Crystal; Space group; System; Method; Remark; Result
aminated m-HfO₂(001) surface with bridging NH₂ and bridging OH coverages of 3.8 and 3.8 nm⁻², respectively; -; "surface O atom (bonded to 4 Hf; 2.9 Å below the surface's top heavy atom; one of 8 alike)"; r²SCAN on r²SCAN+rVV10 geometries; the surface is metastable, as it has a lower form; "ground-state Bader charge of O -1.34 e; O Bader charge (core-hole state, incl. hole charge) -0.82 e; difference between the highest and lowest initial-state O 1s shifts of like atoms 0.11 eV"
OH-terminated bixbyite In₂O₃(111) with a bridging OH density of 3.4 nm⁻²; -; "O atom (in ClMoO2; bonded to Mo, and to In of the surface; one of 2 alike) of the adsorbed product of the step O-H* + MoO2Cl2 → O-MoO2Cl* + HCl, coverage 0.56 per nm²"; r²SCAN on r²SCAN+rVV10 geometries; "the product may have lower forms; less sure, as electrons probably drifted into a level that the hole pulls down"; "O Bader charge (core-hole state, incl. hole charge) -0.61 e; number of electrons gained by the adsorbate on core-hole formation from Bader analysis, which overestimates the charge transfer 0.36"
amorphous SiO₂ with 4.1 OH groups/nm²; -; "O atom (in C4H11O3Si; bonded to C and Si; accepting an H bond from O) of the adsorbed product of the step O-Si(OEt)3* + H2O → O-Si(OH)(OEt)2* + EtOH (earlier: Si(OEt)4 binds at O-H and loses OEt as EtOH), coverage 0.69 per nm²"; r²SCAN on r²SCAN+rVV10 geometries; "one small patch, and a learned potential made the glass; the surface is metastable, as it has a lower form; the product may have lower forms"; "ground-state Bader charge of O -1.38 e; O Bader charge (core-hole state, incl. hole charge) -0.78 e; number of electrons gained by the adsorbate on core-hole formation from Bader analysis, which overestimates the charge transfer 0.11"
alpha-alumina; -; rhodium at an interstitial site, charge +3, atom: O with 3 Al at 1.86 to 2.08 Å and 1 Rh at 1.95 Å, 1.9 Å from the defect; DFT (r2SCAN); -; "ground-state Bader charge of O -1.41 e; defect-induced change in the Bader charge on oxygen 0.26 e"
InGaZnO4; P2/m; Sb on Ga's site, Ga and Zn ordered in rows, charge +2, atom: O with 1 Ga at 1.95 Å, 1 Sb at 2.05 Å and 2 Zn at 2.10 Å, 2.1 Å from the defect; DFT (r2SCAN); -; "ground-state Bader charge of O -1.29 e; defect-induced change in the Bader charge on oxygen 0.01 e"
bare Ru(0001) surface; -; O atom (bonded to H and C) of intact adsorbed EtCOOH, coverage 0.99 per nm²; r²SCAN on r²SCAN+rVV10 geometries; -; "ground-state Bader charge of O -1.23 e; O Bader charge (core-hole state, incl. hole charge) -0.79 e; number of electrons gained by the adsorbate on core-hole formation from Bader analysis, which overestimates the charge transfer 0.63"
tetragonal germanium dioxide; -; aluminum-for-germanium substitution neighboring a vacancy on the oxygen sublattice, charge -1, atom: O with 1 Al at 1.86 Å and 2 Ge at 1.87 to 1.89 Å, 1.9 Å from the defect; DFT (r2SCAN); the vacancy's electrons may be shared out unevenly; "ground-state Bader charge of O -1.40 e; defect-induced change in the Bader charge on oxygen -0.11 e"
hydroxylated monoclinic ZrO2(-111), with 4.5 bridging OH per nm²; -; "surface O atom (bonded to 2 Zr, and to Si of the adsorbate; 0.3 Å below the adsorbate-free surface's top heavy atom) beside the adsorbed product of the step O-H* + SiMe3(NMe2) → O-SiMe3* + HNMe2, coverage 0.75 per nm²"; r²SCAN on r²SCAN+rVV10 geometries; the product may have lower forms; "ground-state Bader charge of O -1.51 e; O Bader charge (core-hole state, incl. hole charge) -0.90 e"
OH- and H-passivated Si(100)-2×1 (one of each per dimer, OH lining one side of the row and H the other); -; "O atom (in C2H4O2; bonded to C, and to Si of the surface) of reacted acetic acid (inserted into a surface Si-Si bond), coverage 0.85 per nm²"; r²SCAN on r²SCAN+rVV10 geometries; other products may be lower; "ground-state Bader charge of O -1.41 e; O Bader charge (core-hole state, incl. hole charge) -0.82 e; number of electrons gained by the adsorbate on core-hole formation from Bader analysis, which overestimates the charge transfer 0.30"
monoclinic gallium oxide; -; arsenic-for-oxygen substitution, charge +1, on the O site with 3 Ga at 1.84 to 1.94 Å, atom: O with 1 As at 1.94 Å and 3 Ga at 1.97 to 2.23 Å, 1.9 Å from the defect; DFT (r2SCAN); -; "ground-state Bader charge of O -1.23 e; defect-induced change in the Bader charge on oxygen 0.07 e"